Computed values

Task: estimate the HSE06-D3(BJ)//r2SCAN+rVV10 result for the etch step *InCl2 + HCl(g) → *InCl2-Cl + H (on 1 O) (HCl splitting its H-Cl bond; once the site has reacted with 2 HCl) on clean bixbyite-type In2O3(111) (supercell cross-section 1.78 nm²) (remark: the reference surface relaxed to a lower form).
Answer: calculated Eg of the thin slab before reaction, surface states included 2.25 eV, slab HOMO energy vs. vacuum before the reaction step -7.35 eV, vacuum-aligned LUMO level of the starting slab -5.09 eV and calculated transition-state bandgap of the thin slab with surface states 1.77 eV

Q: What does r²SCAN give for the O vacancy adjacent to N on the O site in cuprite (Cu2O) (charge -1, Cs but nearly C3v symmetry, local vibrational mode: the 2nd highest of 3) (remark: its lab check passed, but had no case like this; the structure may be metastable in r2SCAN)?
A: The ω_harm is 699 cm^-1 and the localised-mode wavenumber in the harmonic approximation for ¹⁵N rather than ¹⁴N on the defect's N site is 681 cm^-1.

Q: What does r2SCAN+rVV10//rev-vdW-DF2 give for the reaction SiH2Cl2* → SiH2Cl* + Cl* on Si-terminated NbSi2(10-12) precovered with 6.5 Br per nm² (1.53 nm² cell) (remark: the same calculation in rev-vdW-DF2 missed its lab check on clean surfaces' barriers; the surface itself rearranges; the layer rearranges into a higher form than its reference, and a lower one may exist; only an estimate, as no saddle converged)?
A: The ETS − E(separately adsorbed products) is 0.83 eV and the apparent activation barrier, referenced to the gas-phase reactant is 1.02 eV.

Q: What does DD-PBE0 on HSE06 geometries give for Li on Al's site next to Mg on Al's site in wurtzite AlN (space group P63mc) (charge 0, spin 3/2, about Cs symmetry)?
A: The combined contribution of all aluminum atoms to the net spin magnetisation is 0.01 electrons, the combined contribution of all lithium atoms to the net spin magnetisation is 0.11 electrons, the combined contribution of all magnesium atoms to the net spin magnetisation is 0.01 electrons and the combined contribution of all nitrogen atoms to the net spin magnetisation is 2.87 electrons.

Q: What does r2SCAN ΔSCF on r2SCAN+rVV10 geometries give for a surface Rh atom (bonded to 9 Rh, and to C and Ni of the adsorbate; 0.1 Å above the adsorbate-free surface's top heavy atom) beside the adsorbed product of the step Ni(CO)4 → Ni(CO)3* + CO* on clean Rh(111) surface (adsorbed at an areal density of 1.01/nm²) (remark: its lab check passed, but had no case like this; the product may have lower forms)?
A: The Rh 3d5/2 core-level binding energy (CLBE, Fermi-level reference, aligned to one measured peak) is 306.91 eV, the ΔBE(Rh 3d5/2) vs. the substrate peak is -0.31 eV, the Rh 3d5/2 CLS in the initial-state approximation, relative to the substrate peak is -0.46 eV and the relaxation contribution to the Rh 3d5/2 chemical shift with respect to the substrate peak is 0.15 eV.

Task: estimate the rev-vdW-DF2//r2SCAN+rVV10 result for the reaction O-AlEt2* + OH → O-AlEt(CH2CH2)* + H2O (hydrogen abstraction by a radical; following O-H* + AlEt3 → O-AlEt2* + C2H6; the grafted Al is bonded to one O and one OH of the surface) on OH-terminated α-cristobalite SiO2(101) with 4.9 OH nm⁻² as single silanols (slab area 1.63 nm² per cell) (remark: not checked against measurements).
Answer: reaction energy after byproduct desorption, relative to the separated reactants -1.10 eV, energy of the adsorbed products relative to the separated reactants, prior to desorption -1.57 eV and E_des of the gas-phase product 0.47 eV

Q: What does r²SCAN give for a free-standing 1.01 nm diameter [100] nanowire of TiAl (space group P4/mmm) (indices of the four-atom cell, 20 atoms per repeat, as Al10Ti10) (remark: not checked against measurements; magnetic here, unlike the bulk, perhaps spuriously)?
A: The per-atom excess energy E_exc vs. bulk (0 K) is 0.873 eV per atom and the excess energy per unit nominal surface area at 0 K is 2.21 J/m2.

Task: estimate the B3LYP-D4/C-PCM result for the first transition state in the aqueous cleavage of the Si-C bond of Si(OH)2F-CH2SiH3 (a cluster model of SiC or SiCO) by OH⁻ with N(CH3)4⁺ (3 further explicit waters, etchant at 1 mol/L, its parts already together, associative path; at this point: Si-O forms).
Answer: d(Si–C) for the bond to the leaving group 1.859 Å, magnitude of the imaginary vibrational frequency 92 cm^-1, length of the partially formed Si-O bond 2.570 Å and angle θ between the incipient bond and the bond to the leaving group (LG) 82 °

Task: estimate the HSE06 on r2SCAN geometries result for a Zn atom (bonded to 4 O; 2.81 Å from the defect) at interstitial H (charge -1; as a hydroxyl; nearest metals Zn at 2.4 Å, Zn at 2.4 Å, Zn at 2.5 Å, Zn at 2.8 Å and In at 2.9 Å) in a-InGaZnO (In:Ga:Zn = 1:1:2) (remark: such values missed their lab check; a learned potential made the glass; it may ionize in a larger cell; metals trap two of the electrons, and in HSE06 such forms are almost never as stable as charge +1; includes a lasting rearrangement of the glass; the sign means little, as η is near 1).
Answer: zinc-67 quadrupolar coupling C_Q -11.9 MHz

Task: estimate the rev-vdW-DF2 result for SiI3N(CH3)2/C54-TiSi2(131) (Si/Ti-terminated, axis convention a < b < c) (remark: an adsorbed state has a lower form, perhaps behind a barrier; some starts fell apart, so it may be short-lived).
Answer: ΔZPE of adsorption 0 eV, net charge of the adsorbed species by Bader analysis -0.28 e, ΔΦ upon adsorption (1 adsorbate per 1.11 nm²) -0.14 eV and highest harmonic vibrational frequency of the adsorbate 3024 cm^-1

Task: estimate the r2SCAN on HSE06 geometries result for Fe on the Ga site in beta-Ga2O3 (charge -1, spin 2, on the Ga site with 6 O at a mean 2.00 Å, about Cs symmetry, nucleus: Fe with 6 O at 2.01 to 2.22 Å, part of the defect and with the most spin).
Answer: atomic spin population (Voronoi partitioning) 3.705 electrons

Q: What does r²SCAN give for an O atom (bonded to 2 Ga and 1 Zn; 3.97 Å from the defect) at interstitial H (charge -1; as H on metal; nearest metals Ga at 1.5 Å, Ga at 2.6 Å, Ga at 2.8 Å, Ga at 3.1 Å and Zn at 3.1 Å) in non-crystalline Ga-Zn oxide of metal composition Ga:Zn = 2:1 (remark: such values missed their lab check; a learned potential made the glass; usually not the lowest form at this charge; includes a lasting rearrangement of the glass)?
A: The ¹⁷O quadrupole coupling C_Q (eQV_zz/h) is 5.61 MHz and the ηQ is 0.37.

Task: estimate the r²SCAN result for interstitial C near the interface of Al2O3 on 4H-SiC(0001) (0.5 Å into the amorphous Al2O3 from interface 2, the C face, (000-1), of 4H-SiC against Al2O3, bonded to 1 C + 3 Si at charge +2, bonded to 2 Al + 1 C + 1 Si at charge -4) (remark: one site in one model; includes a wider rearrangement of the stack; its depth differs with its charge; the same calculation in HSE06 missed its lab check).
Answer: Hubbard U of the defect level, U_eff, with q = +1 as the middle charge state -0.45 eV

Task: estimate the r2SCAN with HSE06 band edges result for Ta on the Be site in wurtzite BeO (remark: spin-orbit coupling matters here, and is left out; less sure for a partly filled d or f shell; an unsure finite-size correction; a charge may not be stable; the host's gap may be too narrow).
Answer: E(2-/3-) - E_VBM 8.13 eV and E_CBM - E(2-/3-) 1.43 eV

Task: estimate the r²SCAN result for F-43m GaP containing 7.7×10²⁰ cm⁻³ of Zn_Ga defects (3.12% of Ga sites) (periodic dopants in the neutral charge state, lattice vectors of the r2SCAN-relaxed undoped host, spin-orbit effects omitted) (remark: not checked against measurements).
Answer: EV − EF (undoped host with the same number of holes in jellium) 0.215 eV

Q: What does r2SCAN+rVV10 give for Pca2₁ HfO2 with 6.25% Sn on the cation sites ((111) film with εxx = εyy = +2% in the film plane, one Hf30Sn2O64 SQS supercell, homogeneous reversal via space group Pbcm, O atoms traversing the cation planes)?
A: The average relative displacement of anions and cations on polarization reversal is 0.763 Å and the average dynamical charge per anion along the switching path is -2.06 e.

Q: What does ωB97M-V/C-PCM//B3LYP-D4 give for the aqueous oxidation of the Si-B bond of SiH2(OH)-BH3⁻ (a cluster model of boron-doped silicon) by peracetic acid with HF (microsolvated by 3 additional waters, 1 M etchant with its components preassociated, oxidation in a single step) (remark: this method missed its lab check; another of the molecules may react from a side branch more easily)?
A: The Gibbs free energy barrier at 25 °C (largest rise from the reactants or any preceding minimum) is 94.1 kJ mol⁻¹ and the log10(k_Eyring/s⁻¹) per bond at 25 °C with 1 mol/L pre-associated etchant is -3.7.

Task: estimate the r²SCAN result for a freestanding NW (wire axis ∥ [100], D = 0.83 nm) of Al2Au (space group Fm-3m) (wire stoichiometry Al12Au6, 18 atoms in the 1D unit cell).
Answer: density of states at the Fermi level 0.361 states/(eV atom)

Q: What does r²SCAN give for an In atom (bonded to 6 O at 2.12 to 2.36 Å) in amorphous In-Ga-Zn oxide (In:Ga:Zn = 5:1:3) (defect-free, quenched sample 5) (remark: such values missed their lab check, which had only other elements; a learned potential made the glass)?
A: The ¹¹⁵In nuclear quadrupole coupling constant (C_Q) is 113 MHz and the ηQ is 0.52.

Task: estimate the r2SCAN + one-dimensional multiphonon theory with HSE06 coupling result for Pt on the Ga site in zinc-blende GaP (total magnetic moment 2 μB for q = +1 and 3 μB for q = 0) (remark: the spin is unsure; from an extrapolated curve; such values missed their lab check badly, and real capture can be far faster).
Answer: direct multiphonon-emission cross section for valence-band hole capture at 300 K, q = 0 1.2e-14 cm²

Q: What does rev-vdW-DF2//r2SCAN+rVV10 give for the reaction O-H* + Ti(OMe)4 → O-Ti(OMe)3* + MeOH (first ligand exchange) on anatase TiO2(001) surface hydroxylated with 4.7 singly coordinated (terminal) OH per nm² (periodic surface cell, 1.28 nm²) (remark: not checked against measurements)?
A: The adsorption energy prior to reaction, negative for binding is -1.76 eV, the net reaction energy including product desorption, from separated reactants to separated products is -0.88 eV, the E_rxn at the most stable site found (separated products vs. separated reactants) is -1.15 eV, the ΔE_rxn from the separated reactants to the adsorbed products, prior to desorption is -1.16 eV and the desorption energy of the gas-phase product is 0.28 eV.

Task: estimate the harmonic transition-state theory on rev-vdW-DF2 result for the reaction SiH3CH3* → SiH2CH3* + H* on Si-terminated MnP-type RhSi(011) (axes b < a < c) precovered with 4.4 PF3 per nm² (cell cross-section 1.58 nm^2) (remark: this method missed its lab check on clean surfaces' barriers; any barrier to entering the layer is left out).
Answer: log10(sr) at 300 °C, with sr the reactive sticking coefficient without blocking by the layer -2.8

Q: What does PBEsol on HSE06 geometries give for F on the O site adjacent to B on the Si site in hafnon (HfSiO4) (charge -1, spin 1/2, about Cs symmetry, nucleus: O with 1 B at 1.46 Å and 2 Hf at 2.09 to 2.21 Å, 1.46 Å from the atom with the most spin, mean of 2 alike) (remark: this charge is never the stable one)?
A: The isotropic hyperfine parameter a for ¹⁷O is -23.8 MHz, the axial component of the ¹⁷O hyperfine tensor, (A∥ − A_iso)/2 is -4.58 MHz, the ¹⁷O CQ is -3.63 MHz and the atomic spin population (Voronoi partitioning) is 0.040 electrons.

Task: estimate the HSE06 on r2SCAN+rVV10 geometries result for Al/P co-substituted Pca2₁ HfO2 (Al on 3.12% of cation sites, P on 3.12% of cation sites) (zero stress, one Hf30AlPO64 SQS supercell, best unconstrained minimum-energy path found for switching 32 f.u.) (remark: a more distorted form of the stress-free polar phase is lower).
Answer: calculated band-gap energy (at the transition state) 6.08 eV

Q: What does rev-vdW-DF2 give for the band of the bend of OH bonded to Hf and In (the lower in wavenumber of 2 such; one mode per cell) at the reacting site after the step O-H* + InMe3 → O-InMe2* + CH4 on hydroxylated m-HfO2(-111) surface (OH coverage: 2.3 nm⁻² terminal, 2.3 nm⁻² bridging) (supercell cross-section 1.3 nm²) (remark: not checked against measurements; the product may have lower forms)?
A: The IR intensity per cell with the field normal to the surface is 0.1 km/mol.

Q: What does r2SCAN with HSE06 band edges + a polaron self-interaction correction give for Cu on the In site in ordered In0.5Al0.5P (space group P-4m2) (remark: less sure for a partly filled d or f shell; this method missed its lab check)?
A: The E(-/2-) - E_VBM is 1.23 eV and the E_CBM - E(-/2-) is 1.04 eV.

Q: What does RPBE on rescaled rev-vdW-DF2 geometries give for Al/Ru-terminated RuAl(110) with one Ru atom 4.2 Å below the surface replaced by S (remark: the same calculation in rev-vdW-DF2 missed its lab check on pure metals)?
A: The incorporation energy of S in place of Ru (vs. gaseous H2S less H2 for S, crystalline Ru for the removed atom) is 1.86 eV.

Q: What does r2SCAN+rVV10 give for one Ti adatom on free-standing monolayer h-BN with a four-atom hole (one N and its three neighbours) whose 6 rim atoms each carry one H (saddle-point geometry for through-sheet diffusion)?
A: The d_min(Ti–H) is 2.24 Å.

Q: What does HSE06 ΔSCF give for an O atom (bonded to 2 Si at 1.65 to 1.66 Å with an angle of 137°; 2.9 Å from the defect's centre; 0.4 Å into the Si from the interface) at a Si vacancy (charge +1; spin moment 1 μB; 2.1 Å into the Si from the interface) in a stack of (001)Si/SiO2 structure at 1.5% equibiaxial compressive strain (remark: atoms' shifts narrowly missed their lab check; one small model of the interface; the mean of any spin-split line; includes this model's interface dipole)?
A: The O 1s CLS vs. mean BE inside defect-free a-SiO2 is -1.14 eV.

Q: What does rev-vdW-DF2 give for the band of the antisymmetric C-H stretch of CH2 bonded to C and N (2 modes per cell) at the reacting site before the step O-SiH2(NEt2)* + H2O → O-SiH2(OH)* + HNEt2 (earlier: SiH2(NEt2)2 binds at O-H and loses NEt2 as HNEt2) on a-InGaZnO4 terminated by OH at an areal density of 6.9 nm⁻² (supercell cross-section 1.2 nm²) (remark: not checked against measurements; one small patch, and a learned potential made the glass)?
A: The IR intensity per cell with the field normal to the surface is 1.1 km/mol.

Task: estimate the LC-ωPBE-D3(BJ)/SMD//B3LYP-D4 result for the aqueous oxidation of the Ge-Si bond of Ge(OH)2-Si on an edge of a ten-atom cage cut from silicon and capped with H, as on a (100) face, with Si elsewhere (a cluster model of SiGe) by H2O2 (stepwise oxidation mechanism, 3 additional explicit waters, etchant concentration 1 mol/L) (remark: this method missed its lab check; the change with temperature is unreliable; ωB97M-V's barriers for Ge and SiGe are far above those from measured etch rates).
Answer: per-bond log10 TST rate (rate in s⁻¹) for 1 M etchant at T = 80 °C -6.3

Q: What does r2SCAN+rVV10 give for the reaction Te-O + H2O → Te-OH + H-O of one molecule with one Te-O bond in a-TeO2 (product of attack on a representative 1.86 Å Te–O bond, attacked Te initially coordinated by 4 O, leaving O by 2 Te at 156° to that bond) (remark: a learned potential made the glass)?
A: The distance of the departing oxygen atom from the attacked tellurium atom is 2.43 Å, the distance of the molecule's oxygen atom from the attacked tellurium atom is 1.95 Å, the separation between the incoming molecule's O and the transferred H is 2.91 Å and the d(O_leaving–H_transferred) is 0.99 Å.